Rh(111) with 6.0×10¹⁴ Cl/cm² on its terrace, etch step *RhCl2 + *Cl → RhCl3(g) (the Rh is an adatom, and takes Cl from the terrace), A = 0.99 nm² per surface cell; RPBE//r²SCAN+rVV10 (remark: not checked against measurements; another form of the site takes a further ligand with no barrier; its electronic state is in doubt; r2SCAN+rVV10's magnetism here may be an artefact); activation energy: 0.23 eV; reverse activation barrier relative to the adsorbed products: 0.25 eV
H-covered Si(111), reaction BH3(g) + H* → BH2* + H2(g) (exchange with a surface group; the two bonds swap partners) at a surface Si atom, 1.15 nm² cell; RPBE//r²SCAN+rVV10 (remark: not checked against measurements; a higher saddle may lie on the way; no saddle was found); activation energy from the adsorbed state: 0.59 eV
clean Ge(001) 2×1, reaction BH3(g) → BH2* + H* (dissociative adsorption; BH2 goes to the Ge atom and H to the Sn atom) at neighbouring atoms of two dimers in one row (bare Ge and bare Sn), lateral cell area of 2.56 nm²; rev-vdW-DF2//r²SCAN+rVV10 (remark: r2SCAN+rVV10 missed its lab check on barriers; a higher saddle may lie on the way); activation energy from the adsorbed state: 0.99 eV; relative energy of the transition state (zero = separated reactants): -0.20 eV; backward reaction barrier: 0.30 eV
β-Si3N4 (0001) slab with 6.0 surface NH2 and 6.0 surface NH per square nanometer, etch step (*N)2(*NH)SiF + H2(g) → (*N)2SiHF···*NH2 (H2 adding across the Si-N back bond (to *NH)), A = 1.50 nm² per surface cell; RPBE//r²SCAN+rVV10 (remark: r2SCAN+rVV10 missed its lab check on barriers); activation energy from the adsorbed state: 2.85 eV; apparent activation barrier relative to the separated reactants: 2.87 eV; backward reaction barrier: 0.90 eV
a-TiO2 slab with 4.1 surface OH per nm², reaction O-H* + HfI4 → O-HfI3* + HI, slab cell with a surface area of 1.46 nm²; r²SCAN+rVV10 (remark: this method missed its lab check on barriers; one patch of a glass that a learned potential made); activation barrier from the adsorbed state: 0.65 eV; ΔETS (vs. separated reactants): -1.61 eV
H-covered Si(001)-(2×1) with rebonded SB step edges, apart from the reacting sites, reaction SiH2Cl2(g) → SiHCl2* + H* (dissociative adsorption; SiHCl2 goes to the Ge atom and H to the Si atom) at two neighbouring rebonded atoms at a step's foot (bare Si and bare Ge), lateral cell area of 4.73 nm²; r²SCAN+rVV10 (remark: this method missed its lab check on barriers; no saddle was found; the barrier from the intact adsorbed state is unknown); activation energy from the start of the reaction path: 0.00 eV
α-cristobalite SiO2(101) with 4.9 F per nm², ligand transfer F* + Hacac → acac* + HF, which hands acac to a top Si atom (originally bonded to 3 O and 1 F), 1.63 nm² cell; r²SCAN+rVV10 (remark: this method missed its lab check on barriers); activation energy from the adsorbed state: 1.23 eV; apparent activation barrier relative to the separated reactants: 0.67 eV; reverse activation barrier relative to the adsorbed products: 0.34 eV
clean (110) surface of molybdenum, reaction C4H4N* + H2 → pyrrole + H* at a full inhibitor layer of pyrrole (bound by pyrrole → C4H4N* + ½ H2; 4.6 per nm²), slab cell with a surface area of 1.54 nm²; RPBE//r²SCAN+rVV10 (remark: r2SCAN+rVV10 missed its lab check on layers' densities and losses; a higher saddle may lie on the way); activation barrier from the adsorbed state: 0.61 eV; ΔETS (vs. separated reactants): 0.66 eV; maximum activation energy from any minimum along the reaction path: 1.21 eV
a-Al2O3 slab with 7.2 surface OH per nm², reaction O-H* + SiHCl3 → O-SiHCl2* + HCl, slab cell with a surface area of 1.11 nm²; optB88-vdW//r²SCAN+rVV10 (remark: r2SCAN+rVV10 missed its lab check on barriers; includes a surface proton's move; one patch of a glass that a learned potential made; other bonds change too; the slab has a lower form); activation barrier from the adsorbed state: 0.14 eV
amorphous InGaZnO4 with 6.9 OH per nm², reaction O-H* + Ti(NMe2)4 → O-Ti(NMe2)3* + HNMe2 (first ligand exchange), 1.16 nm² cell; r²SCAN+rVV10 (remark: this method missed its lab check on barriers; a barrierless path may exist; one patch of a glass that a learned potential made; other bonds change too); activation energy from the start of the reaction path: 0.00 eV; relative energy of the transition state (zero = separated reactants): -2.10 eV; Ea,rev (from adsorbed products): 0.81 eV; overall kinetic barrier for reaction and desorption (largest cumulative climb between any state and a later one): 0.61 eV
Cu2O(100) with 5.6 bridging OH per nm² (a model of copper's native oxide), reaction Ta(NMe2)5 → Ta(NMe2)4* + NMe2* (with further changes of bonds; Ta(NMe2)5 = pentakis(dimethylamido)tantalum), 1.43 nm² cell; r²SCAN+rVV10 (remark: this method missed its lab check on barriers; the saddle may be that of another motion); activation barrier from the adsorbed state: 0.62 eV; ΔETS (vs. separated reactants): -0.61 eV
4H-SiC(0001), with one OH on each top Si atom, reaction O-H* + Ru(EtCp)2 → O-Ru(EtCp)* + EtCpH (Ru(EtCp)2 = bis(ethylcyclopentadienyl)ruthenium), 0.98 nm² cell; ωB97M-V//r²SCAN+rVV10 (remark: r2SCAN+rVV10 missed its lab check on barriers; a higher saddle may lie on the way; crowded by its periodic images; on the hexagonally stacked one of this polytype's two terraces; the saddle covers only part of the step); activation barrier from the adsorbed state: 2.98 eV; ΔETS (vs. separated reactants): 2.09 eV
bare TiN(100), reaction MoCl5 → MoCl4* + Cl* at a full inhibitor layer of butylamine (bound by BuNH2 → C4H10N* + ½ H2; 5.6 per nm²), 1.78 nm² cell; optB88-vdW//r²SCAN+rVV10 (remark: not checked against measurements; from a constrained structure, not a true saddle; the adsorbed precursor is ionized, so this holds only at about one per cell); activation barrier from the adsorbed state: 0.61 eV